r2SCAN+rVV10 predicts that Np2O5Cl4 [P-1] has a mean Bader atomic volume of neptunium of 14.8 Å^3, a mean Bader atomic volume of oxygen of 16.5 Å^3 and a mean Bader atomic volume of chlorine of 30.7 Å^3. r²SCAN gives trigonal AgZnScF$_6$ [No. 163] a mean Bader atomic volume of silver of 20.5 Å^3, a mean Bader atomic volume of zinc of 8.7 Å^3, a mean Bader atomic volume of scandium of 8.2 Å^3 and a mean Bader atomic volume of fluorine of 15.1 Å^3.